PBE+D3(BJ) run on BaSnF4 (P4/nmm) finished: m_e* = 0.64 m_0
rev-vdW-DF2 run on ReNbS4 (P-6m2) finished: cell volume per atom = 18.3 Å³/atom
DFT (PBEsol) run on Al3GaSc4N8 (Pm), ε_[100] = +2%, uniaxial finished: cell volume per atom = 10.1 Å³/atom
DFT (PBEsol) run on Ti2VHfO8 (Cmm2), ε_biax = +0.5% in the (100) plane finished: a-axis lattice constant = 6.513 angstrom, b = 6.626 angstrom, unit-cell parameter c = 6.042 angstrom, ρ_calc = 5.773 g/cc, mean distance to the closest neighbouring atom = 1.945 angstrom, minimum first-shell distance around Hf = 2.060 angstrom
DFT (PBE) run on MoFeB (Fmmm), +2% biaxial strain in the (001) plane finished: a-axis lattice constant = 4.633 angstrom, b = 7.639 angstrom, unit-cell parameter c = 7.547 angstrom, ρ_calc = 8.088 g/cc, mean distance to the closest neighbouring atom = 2.300 angstrom, minimum first-shell distance around Fe = 2.300 angstrom
DFT (PBEsol) run on Cd2SSe (P63mc), on the lattice of Hg2SSe (remark: without LO-TO splitting) finished: ω_max(Γ) = 274 cm⁻¹
DFT (PBE) run on MnNiP2S6, sheet, +2% uniaxial strain along a shortest lattice vector finished: magnetic moment = 0.70 Bohr magnetons per atom
DFT (PBE) run on Gd3SnC (Pm-3m), on the lattice of Gd3AlC finished: mean distance to the closest neighbouring atom = 2.673 angstrom, average distance from the Sn site to its 12 nearest neighbors = 3.491 angstrom
MEAM (force field) run on Mn2FeCo (P4mm), +1.5% biaxial strain in the (110) plane finished: strain energy = 4.840 meV atom⁻¹, average in-plane stress (tensile positive) = 4.248 GPa
DFT (PBEsol) run on SiGe (P-3m1) finished: m_e* = 0.21 m_0
PBE+U run on V3KF10 (P63mc) finished: magnetic moment = 0.43 Bohr magnetons per atom
DFT (PBEsol) run on Pb3S2Se (P-3m1), ε_[0001] = +1.5%, uniaxial finished: a-axis lattice constant = 4.199 angstrom, unit-cell parameter c = 10.49 angstrom, ρ_calc = 7.929 g/cc, mean distance to the closest neighbouring atom = 2.976 angstrom, minimum first-shell distance around Pb = 2.962 angstrom, largest Pb–ligand distance in the first coordination shell = 3.042 angstrom